compound & symmetry & system & theory & remark & result \\
\hline
TaNb5C6 & P-3m1 & S substituting for C (site 3 of 3), 1 in 24 & r2SCAN & - & electronic density of states near the Fermi level (within about 0.4 eV) 0.305 states/eV per atom \\
ordered W₀.₅Mo₄.₅Ge₃ & C2 & neutral tungsten-on-germanium antisite (next to 9 Mo and 1 W), 32-atom cell & PBEsol & - & electronic density of states near the Fermi level (within about 0.4 eV) 0.672 states/eV per atom \\
TaCo₂Al₅ & I4/mmm & - & MS-B86bl & - & electronic density of states near the Fermi level (within about 0.4 eV) 0.260 states/eV per atom \\
LaYCo₂ & Amm2 & neutral cobalt self-interstitial, 28-atom cell & PBEsol & - & electronic density of states near the Fermi level (within about 0.4 eV) 1.167 states/eV per atom; electron spin polarization in an energy window around E_F -10.73 %; net spin magnetic moment per cell 2.23 Bohr magnetons; maximum site-projected spin moment 0.615 Bohr magnetons \\
Nb₃MnSe₆ & P6₃22 & - & PBEsol & - & electronic density of states near the Fermi level (within about 0.4 eV) 0.408 states/eV per atom; electron spin polarization in an energy window around E_F 50.12 %; maximum site-projected spin moment 3.711 Bohr magnetons \\
FeCo₄Pd₃B₈ & P1 & - & PBEsol & - & electronic density of states near the Fermi level (within about 0.4 eV) 0.386 states/eV per atom; CoPdB₂–FeCoB₂ mixing energy (P21/c endmembers as reference) -8.022 meV per atom \\
V₄C₂Si & Cmcm & neutral vacant carbon site, 42-atom cell & r2SCAN+D3(BJ) & - & electronic density of states near the Fermi level (within about 0.4 eV) 0.584 states/eV per atom \\
Mg₃Zr₄ & P6₃/m & neutral vacant zirconium site (next to 3 Mg and 9 Zr), 28-atom cell & r2SCAN & - & electronic density of states near the Fermi level (within about 0.4 eV) 0.880 states/eV per atom \\
A15 V₃Au & Pm3̄n & substitutional lanthanum on the vanadium site, 1 in 24 & HSE06 & - & electronic density of states near the Fermi level (within about 0.4 eV) 0.760 states/eV per atom \\
LaRh₂GaGe & I4mm & substitutional tin on the gallium site, 1 in 5 & r2SCAN & - & electronic density of states near the Fermi level (within about 0.4 eV) 0.475 states/eV per atom \\
BaCa₂Zn₁₁ & Immm & - & PBEsol & - & electronic density of states near the Fermi level (within about 0.4 eV) 0.357 states/eV per atom; modulus of rigidity (Hill average) 28.56 GPa; E_VRH 73.89 GPa; maximum phonon frequency at Γ (simulation cell) 227.3 1/cm; Ca₃Zn₁₁–Ba₃Zn₁₁ mixing energy (Immm endmembers as reference) -13.16 meV per atom; ν (Hill average) 0.294 \\
Ti₅TaAl₂C₄ & P3̄m1 & - & HSE06 & - & electronic density of states near the Fermi level (within about 0.4 eV) 0.271 states/eV per atom \\
BaMg₃Ga₂ & P1̄ & neutral vacant barium site, 36-atom cell & r2SCAN+D3(BJ)-ATM & - & electronic density of states near the Fermi level (within about 0.4 eV) 0.476 states/eV per atom \\
Pd₉In₂Sb & P4/mmm & neutral vacant palladium site (site 4 of 4), 24-atom cell & PBEsol & - & electronic density of states near the Fermi level (within about 0.4 eV) 0.570 states/eV per atom \\
C15 YbCo₂ & - & substitutional titanium on the ytterbium site, 12.5% Ti & LDA & - & electronic density of states near the Fermi level (within about 0.4 eV) 3.065 states/eV per atom; electron spin polarization in an energy window around E_F -33.87 %; net spin magnetic moment per cell 10.38 Bohr magnetons; maximum site-projected spin moment 0.759 Bohr magnetons \\
Sc₄SiTe₃ & I4/mmm & substitutional phosphorus on the tellurium site (site 1 of 2), 1 in 15 & PBEsol & - & electronic density of states near the Fermi level (within about 0.4 eV) 0.426 states/eV per atom \\
Zr₅Ga₂C₃ & C2/m & substitutional germanium on the gallium site, 1 in 6 & PBEsol & doubtful: it relaxed to a cell whose proportions differ from the given one's by over 8% & electronic density of states near the Fermi level (within about 0.4 eV) 0.315 states/eV per atom \\
Sr2CaGa2Ge2 & Immm & neutral Ca vacancy, 35-atom cell & HSE12s & - & electronic density of states near the Fermi level (within about 0.4 eV) 0.218 states/eV per atom \\
Ti₃CrPt₁₂ & P4/mmm & - & PBEsol & - & electronic density of states near the Fermi level (within about 0.4 eV) 0.628 states/eV per atom; electron spin polarization in an energy window around E_F 36.42 %; maximum site-projected spin moment 3.120 Bohr magnetons \\
Li₂CuRhO₄ & P2/m & substitutional aluminum on the copper site, 1 in 4 & HSE06 & - & electronic density of states near the Fermi level (within about 0.4 eV) 0.028 states/eV per atom; electron spin polarization in an energy window around E_F -74.36 %; net spin magnetic moment per cell 4 Bohr magnetons; maximum site-projected spin moment 0.737 Bohr magnetons \\
ZrRuCo2B & P4/mmm & neutral Co vacancy, 30-atom cell & r2SCAN+rVV10 & - & electronic density of states near the Fermi level (within about 0.4 eV) 0.372 states/eV per atom; electron spin polarization in an energy window around E_F -25.78 %; net spin magnetic moment per cell 6.306 Bohr magnetons; maximum site-projected spin moment 1.065 Bohr magnetons \\
Y₄SiSbTe₂ & P2/m & - & r2SCAN+D3(BJ) & - & electronic density of states near the Fermi level (within about 0.4 eV) 0.277 states/eV per atom \\
CaNi₂RuO₆ & R3 & substitutional indium on the ruthenium site, 1 in 4 & PBEsol & doubtful & electronic density of states near the Fermi level (within about 0.4 eV) 0.529 states/eV per atom; electron spin polarization in an energy window around E_F -1.43 %; net spin magnetic moment per cell 2.292 Bohr magnetons; maximum site-projected spin moment 1.059 Bohr magnetons \\
Ti₅GaSi₂ & I4/mcm & neutral gallium-on-titanium antisite (11-fold site), 32-atom cell & optPBE-vdW & - & electronic density of states near the Fermi level (within about 0.4 eV) 1.054 states/eV per atom \\